the reaction Al(CH3)2Cl* → Al(CH3)Cl* + CH3* on Al-terminated Al3Ta(110) precovered with 8.6 CH3 per nm², 1.4 nm² cell / harmonic transition-state theory on RPBE//rev-vdW-DF2 (remark: the layer has a lower arrangement that the search missed; the layer rearranges into a higher form than its reference, and a lower one may exist; may be too fast, as any rise to the separated fragments isn't counted; the reactant is unbound in this method, so this means little) / 200 °C forward rate constant, log10(k/s⁻¹) -38.1 / 300 °C forward rate constant, log10(k/s⁻¹) -29.8 / 400 °C forward rate constant, log10(k/s⁻¹) -24.0
amorphous SiO2 with 2.1 OSiMe3 and 2.1 OH per nm², O atom (in C3H6O2; bonded to H and C; donating an H bond to O) of reacted EtCOOH (turned into C4H9O2 (with CH3 from the slab, on Si)), coverage 0.69 per nm² / r2SCAN on r2SCAN+rVV10 geometries (remark: one small patch, and a learned potential made the glass; the surface is metastable, as it has a lower form; other products may be lower) / Bader charge on O in the ground state -1.17 e / Bader atomic charge q(O) in the core-hole final state, hole charge counted -0.78 e / change in adsorbate Bader electron population from the ground state to the core-hole state (overestimates electron transfer) 0.27
α-quartz GeO2, Y_Ge-P_Ge pair, charge +1, spin 1/2, about C1 symmetry, nucleus: Y with 6 O at 2.04 to 3.00 Å, part of the defect, 2.48 Å from the atom with the most spin / HSE06 (remark: a lower, rearranged state exists) / spin-up minus spin-down electron count in the atom's Voronoi cell -0.007 electrons / site-projected net spin of s character (PAW sphere) -0.001 electrons / site-projected net spin of p character (PAW sphere) -0.003 electrons / atomic d spin population ρ_d (PAW sphere) -0.008 electrons
fluorinated bixbyite Y2O3(111) with 3.1 F/nm², reaction Y(HCOO)3* → Y vacancy + Y(HCOO)3(g) at a top Y atom (originally bonded to 3 O and 3 F), 1.94 nm² surface cell / RPBE//r2SCAN+rVV10 (remark: not checked against measurements; a state may be metastable) / etch product desorption energy 4.34 eV
SnO2 (space group P4_2/mnm, tetragonal), rutile-type structure, shear on (010) along [001], other stresses relaxed / PBEsol / true shear stress τ at γ = 21% 15.1 GPa / true shear stress τ at γ = 24.5% 16.6 GPa / true shear stress τ at γ = 28% 17.8 GPa / true shear stress τ at γ = 31.5% 18.9 GPa / true shear stress τ at γ = 35% 19.8 GPa / true shear stress τ at γ = 38.5% 20.5 GPa
amorphous-phase Ta2O5, reaction Ta-O + HCl → Ta-Cl + H-O of one molecule with one Ta-O bond, scission of a representative 1.87 Å bond, with 6 O around the attacked tantalum and 2 Ta subtending 135° at the leaving oxygen / PBE0-D3(BJ) on r2SCAN+rVV10 geometries (remark: a learned potential made the glass) / computed band gap at Γ of the host cell before the molecule is added 5.48 eV
Si vacancy with added 4 H near the interface of Si3N4 on Si(001), 3.8 Å on the silicon side of interface no. 1 / HISS (remark: one site in one model; a metastable level in HSE06; the same calculation in HSE06 missed its lab check) / energy of the +2/+1 charge transition level above the valence-band maximum of silicon 0.07 eV
the reaction Ru(PhEt)(chd)* → Ru(cyclo[C(CH2CH2)CHCHCHCHCH])(chd)* + H* on Ru(10-15) precovered with 11.8 H per nm², 1.69 nm² cell, PhEt: ethylbenzene, chd: 1,3-cyclohexadiene / harmonic transition-state theory on RPBE//rev-vdW-DF2 (remark: any barrier to entering the layer is left out; may be too fast, as any rise to the separated fragments isn't counted) / log10 γ (reaction probability per gas-phase collision with the surface, no blocking by the layer, 300 °C) -12.6
gallium zinc oxide (amorphous, 1 Ga per 5 Zn), Zn atom (bonded to 5 O and 1 H; to 5 O without the defect; 1.71 Å from the defect) at interstitial H (charge -1; as H on metal; nearest metals Zn at 1.6 Å, Zn at 1.7 Å, Zn at 2.7 Å, Zn at 2.9 Å and Zn at 3.0 Å) / HSE06 on r2SCAN geometries (remark: such values missed their lab check; a learned potential made the glass; usually not the lowest form at this charge; includes a lasting rearrangement of the glass) / ⁶⁷Zn NQCC (C_Q) -12.5 MHz
metathesis reaction MoO2F2 + SiH2I2 → MoO2FI + SiH2FI in the gas phase / ωB97X-D3(BJ) / entropy change from separated reactants to the transition state on the singlet potential energy surface at 298 K and 1 bar -173.9 J/(mol K) / zero-point energy correction to the activation enthalpy from separated reactants (singlet pathway) 3.0 kJ mol⁻¹
Al(111)-supported Zn3 cluster, most stable structure located, not reacted with the substrate / PBEsol (remark: the same calculation in r2SCAN+rVV10 missed its lab check) / energy per atom to break the cluster up completely into isolated adatoms on the surface 0.26 eV / binding energy of one atom to the rest of the adsorbed cluster, relative to an isolated adatom (positive if bound) 0.48 eV / energy per atom relative to the bulk metal 0.36 eV / E_b/n relative to isolated gas-phase atoms (positive = bound) 1.22 eV
Cu2O (space group Pn-3m, cubic), V_Cu-Cl_O pair, charge 0, atom: Cl with 3 Cu at 2.15 Å, part of the defect / r2SCAN ΔSCF (remark: such values missed their lab check, which had only other elements) / Cl 2p core-level binding energy shift relative to substitutional Cl on the O site in charge state +1 -1.56 eV / initial-state contribution to the Cl 2p core-level shift relative to substitutional Cl on the O site in charge state +1 -1.58 eV / final-state screening term in ΔE_B(Cl 2p) relative to Cl_O(q = +1) 0.02 eV